PET-OMAD-S+D3(BJ) (machine-learned potential) run on Hf2TiSe3S3 [P1], at 3 GPa (remark: without LO-TO splitting) finished: highest Γ-point phonon frequency = 342 1/cm
GGA-PBEsol run on trigonal In₃Bi₂ [P3̄m1, #164], on the lattice of In3Sb2 (remark: without LO-TO splitting) finished: highest Γ-point phonon frequency = 111 1/cm